Calculated properties

Q: What does ωB97M-V/SMD//B3LYP-D4 with no outer waters give for [MoO(C2O4)(OH)(H2O)2]⁰(aq) (distorted octahedral, doublet, ligand bound by 2 carboxyl O; ligand, in any protonation state: oxalate)?
A: The intrinsic atomic orbital charge on Mo is 1.80 e, the intrinsic atomic orbital charge on the oxalate ligand is -1.24 e, the intrinsic atomic orbital charge on the hydroxide ligand is -0.42 e, the intrinsic atomic orbital charge on the oxo ligand is -0.49 e, the mean intrinsic atomic orbital charge per water ligand is 0.17 e and the intrinsic atomic orbital charge on the most positive H is 0.454 e.

Task: estimate the HISS result for interstitial oxygen in low-density amorphous InGaZnO4 (5.53 g/cm³) (at a site where it rests at charge 0 as a peroxide ion, with O bonded to Ga at 1.94 Å, In at 2.19 Å, and O bonded to Ga at 2.02 Å, In at 2.14 Å, Fermi level at the conduction band minimum, against ½O2) (remark: a learned potential made the glass; not checked against measurements, and a related check on crystals missed; a single hole may be bound too weakly; one site in one model).
Answer: formation energy (charge -1) 0.01 eV

Q: What does r²SCAN give for a Zn atom (bonded to 4 O; 2.63 Å from the defect) at interstitial H (charge -1; as H on metal; nearest metals In at 2.0 Å, In at 2.0 Å, Zn at 2.6 Å, Zn at 3.0 Å and Ga at 3.2 Å) in amorphous oxide with a metal composition of In:Ga:Zn = 5:1:3 (remark: such values missed their lab check; a learned potential made the glass; usually not the lowest form at this charge)?
A: The quadrupole coupling C_Q of ⁶⁷Zn is 14.5 MHz and the field-gradient asymmetry η is 0.50.

Q: What does HSE06 on r²SCAN geometries give for an O atom (bonded to 2 Ga and 1 Zn; 2.77 Å from the defect) at an O vacancy holding two H (charge +2; as one H on metal and a hydroxyl; the missing O was bonded to 2 Ga and 2 Zn; nearest metals Ga at 1.9 Å, Zn at 1.9 Å, Ga at 2.4 Å, Zn at 2.5 Å and Zn at 3.3 Å) in amorphous gallium zinc oxide with an atomic Ga:Zn ratio of 2:1 (remark: such values missed their lab check; a learned potential made the glass)?
A: The quadrupole coupling C_Q of ¹⁷O is 5.63 MHz.

Task: estimate the r²SCAN on r²SCAN+rVV10 geometries result for a surface Ta atom (bonded to 5 N, and to O of the adsorbate; 0.6 Å below the adsorbate-free surface's top heavy atom; one of 2 alike) beside intact adsorbed CF3COOH on bare cubic TaN(100), distorted (coverage 0.65 per nm²) (remark: the thin slab distorts; the surface is metastable, as it has a lower form).
Answer: Bader charge of Ta (ground state) 1.95 e and Bader charge of Ta (with the core hole, counting its charge) 1.45 e

Task: estimate the ωB97M-V/SMD//B3LYP-D4 result for the aqueous cleavage of the Si-O bond of Si(OH)3-OGa(OH)2(H2O) (a cluster model of a silicate of Ga) by F⁻ (3 further explicit waters, etchant at 1 mol/L, associative path) (remark: this method missed its lab check; includes the metal's uptake of water; the metal may hold too few waters; forms with a further bridge, which can be much lower, were left out).
Answer: electronic energy of the first transition state relative to the separated reactants (Si-F forms) -36.0 kJ/mol

Task: estimate the r²SCAN result for a near-interface Si dangling bond backed by three C, SiO2 on the polar faces of 4H-SiC, model 3 (0.6 Å into the 4H-SiC from interface 1, the Si face, (0001), of 4H-SiC against SiO2, total charge 0, reaction: Si• + H2O → Si-OH + H) (remark: one path at one site in one model; the released atom ends up bonded, not free; the top is that of the reactants' approach, before the bond breaks; not checked against measurements).
Answer: energy of the transition state relative to the neutral dangling bond alone and H2O in the gas -0.06 eV

Q: What does r²SCAN+rVV10 give for the band of the wag of NH2 bonded to Si (mixed with the bend of NH bonded to two Si; one mode per cell) at the reacting site after the step Ru(chd)(CO)3 → Ru(chd)(CO)2* + CO (chd = 1,3-cyclohexadiene) on NH2/NH-terminated β-Si3N4(0001) (6.0 NH2 nm⁻², 6.0 NH nm⁻²) (1.5 nm² cell) (remark: not checked against measurements; the product may have lower forms; less sure, as it couples to atoms that were held)?
A: The infrared intensity (per cell, field normal to the surface) is 4.3 km/mol.